Simulation summary

amorphous SiO2 with 4.1×10¹⁴ OH/cm², reaction O-H* + MoO2Cl2 → O-MoO2Cl* + HCl at a full inhibitor layer of trimethoxy(propyl)silane (bound by Si(nPr)(OMe)3 + H* → SiC5H13O2* + CH4O; 2.8 per nm²), less one molecule per cell,, in-plane cell area 1.45 nm², pressure of the gas 10 Pa by transition-state theory on r2SCAN+rVV10 (remark: not checked against measurements; one patch of a glass that a learned potential made; the slab has a lower form; with estimated vibrations) => Ea(from adsorbed state, 400 °C) in the Arrhenius rate law 0.85 eV, log10 of the pre-exponential factor for the reaction from the adsorbed state in s⁻¹ at 400 °C 13.2, log10 of the rate constant from the adsorbed state in s⁻¹ at 400 °C 6.8, lg(k_rev/s⁻¹), T = 400 °C 8.1, activation energy from the local Arrhenius slope for gaseous product desorption at 400 °C 0.37 eV, log₁₀ of the Arrhenius prefactor for desorption of the gaseous reaction product, in s⁻¹, at 400 °C 15.3